Simulation summary

| compound | space group | functional | result |
|---|---|---|---|
| trigonal RbScW₂O₈ | P-3m1 | r²SCAN | mean Bader basin volume V_Bader of Rb 26.0 Å³; mean Bader basin volume V_Bader of Sc 8.4 Å³; mean Bader basin volume V_Bader of W 12.2 Å³; mean Bader basin volume V_Bader of O 19.1 Å³ |
| orthorhombic Nb₁₂AuAl₃ | Pmmm | r²SCAN | mean Bader basin volume V_Bader of Nb 17.6 Å³; mean Bader basin volume V_Bader of Au 22.6 Å³; mean Bader basin volume V_Bader of Al 15.4 Å³ |
| orthorhombic WCoPt | Imm2 | r²SCAN | mean Bader basin volume V_Bader of W 13.5 Å³; mean Bader basin volume V_Bader of Co 10.9 Å³; mean Bader basin volume V_Bader of Pt 17.0 Å³ |
| tetragonal Ti₅Rh₃ | P4/mmm | r²SCAN | mean Bader basin volume V_Bader of Ti 11.5 Å³; mean Bader basin volume V_Bader of Rh 20.7 Å³ |
| orthorhombic La₃Ni₄Si₄ | Immm | r²SCAN | mean Bader basin volume V_Bader of La 21.0 Å³; mean Bader basin volume V_Bader of Ni 16.1 Å³; mean Bader basin volume V_Bader of Si 18.9 Å³ |
| tetragonal LaAu₂GaAl₄ | P4/nmm | r²SCAN | mean Bader basin volume V_Bader of La 22.5 Å³; mean Bader basin volume V_Bader of Au 35.4 Å³; mean Bader basin volume V_Bader of Ga 26.0 Å³; mean Bader basin volume V_Bader of Al 9.4 Å³ |
| trigonal Co₂Ga₃ | P-3m1 | r²SCAN | mean Bader basin volume V_Bader of Co 12.6 Å³; mean Bader basin volume V_Bader of Ga 14.0 Å³ |
| monoclinic Au(SeH)Se | C2/m | r2SCAN+rVV10 | mean Bader basin volume V_Bader of Au 23.4 Å³; mean Bader basin volume V_Bader of H 5.6 Å³; mean Bader basin volume V_Bader of Se 26.1 Å³ |
| monoclinic RbOsO₄F | C2/m | r²SCAN | mean Bader basin volume V_Bader of Rb 27.1 Å³; mean Bader basin volume V_Bader of Os 11.1 Å³; mean Bader basin volume V_Bader of O 18.5 Å³; mean Bader basin volume V_Bader of F 16.7 Å³ |
| monoclinic CuAuAl | C2/m | r²SCAN | mean Bader basin volume V_Bader of Cu 12.7 Å³; mean Bader basin volume V_Bader of Au 26.8 Å³; mean Bader basin volume V_Bader of Al 7.3 Å³ |
| NiSnF6 | R-3 | r2SCAN+U | mean Bader basin volume V_Bader of Ni 8.7 Å³; mean Bader basin volume V_Bader of Sn 9.2 Å³; mean Bader basin volume V_Bader of F 14.3 Å³ |
| hexagonal Ba₄SrAl₆ | P-6m2 | r²SCAN | mean Bader basin volume V_Bader of Ba 30.9 Å³; mean Bader basin volume V_Bader of Sr 24.8 Å³; mean Bader basin volume V_Bader of Al 33.7 Å³ |
| tetragonal HfGa₂ | I4₁/amd | r²SCAN | mean Bader basin volume V_Bader of Hf 15.2 Å³; mean Bader basin volume V_Bader of Ga 18.2 Å³ |
| tetragonal Co₂Ni₉Ir | P4/mmm | r²SCAN | mean Bader basin volume V_Bader of Co 10.4 Å³; mean Bader basin volume V_Bader of Ni 10.5 Å³; mean Bader basin volume V_Bader of Ir 16.1 Å³ |
| Mg3CoAl3Si2 | P-62m | r²SCAN | mean Bader basin volume V_Bader of Mg 5.9 Å³; mean Bader basin volume V_Bader of Co 30.6 Å³; mean Bader basin volume V_Bader of Al 10.4 Å³; mean Bader basin volume V_Bader of Si 33.5 Å³ |
| tetragonal La₂PtZn₄Ga₃ | P-4m2 | r²SCAN | mean Bader basin volume V_Bader of La 22.6 Å³; mean Bader basin volume V_Bader of Pt 24.3 Å³; mean Bader basin volume V_Bader of Zn 16.5 Å³; mean Bader basin volume V_Bader of Ga 19.7 Å³ |
| orthorhombic MgIn₃Sn₂ | Cmmm | r²SCAN | mean Bader basin volume V_Bader of Mg 8.5 Å³; mean Bader basin volume V_Bader of In 27.9 Å³; mean Bader basin volume V_Bader of Sn 30.5 Å³ |
| Sr8AgN2 | C2/m | r2SCAN+rVV10 | mean Bader basin volume V_Bader of Sr 45.0 Å³; mean Bader basin volume V_Bader of Ag 60.2 Å³; mean Bader basin volume V_Bader of N 29.7 Å³ |
| orthorhombic MoRh₆Zn₅ | Cmmm | r²SCAN | mean Bader basin volume V_Bader of Mo 12.6 Å³; mean Bader basin volume V_Bader of Rh 16.2 Å³; mean Bader basin volume V_Bader of Zn 10.6 Å³ |
| ScPd5Zn4 | P4/mmm | r²SCAN | mean Bader basin volume V_Bader of Sc 10.0 Å³; mean Bader basin volume V_Bader of Pd 18.1 Å³; mean Bader basin volume V_Bader of Zn 11.7 Å³ |
| rhombohedral YPu₃O₈ | R-3m | r2SCAN+U | mean Bader basin volume V_Bader of Y 12.1 Å³; mean Bader basin volume V_Bader of Pu 14.8 Å³; mean Bader basin volume V_Bader of O 12.3 Å³ |
| trigonal Pd₃Pt₄Ag₂ | P3m1 | r²SCAN | mean Bader basin volume V_Bader of Pd 14.9 Å³; mean Bader basin volume V_Bader of Pt 16.5 Å³; mean Bader basin volume V_Bader of Ag 15.3 Å³ |
| Y2Pd2Sn | P4/mbm | r²SCAN | mean Bader basin volume V_Bader of Y 15.4 Å³; mean Bader basin volume V_Bader of Pd 24.6 Å³; mean Bader basin volume V_Bader of Sn 29.7 Å³ |
| monoclinic C₁₈H₁₀Br₂N₂O₄ | P2₁/c | r2SCAN+rVV10 | mean Bader basin volume V_Bader of C 9.3 Å³; mean Bader basin volume V_Bader of H 5.2 Å³; mean Bader basin volume V_Bader of O 17.2 Å³; mean Bader basin volume V_Bader of N 14.3 Å³; mean Bader basin volume V_Bader of Br 30.7 Å³ |